Crystal	Space group	System	Method	Formation energy of the defect with the Fermi level at mid-gap, under growth conditions that favour it [eV]
InP	-	Cu interstitial defect (Cu(i))	the study of a defect (r2SCAN, against HSE06's band edges)	0.95
CdZn3Se4	P-43m	Na on Cd's site	the study of a defect (r2SCAN, against HSE06's band edges, with one trapped carrier's self-interaction removed)	0.58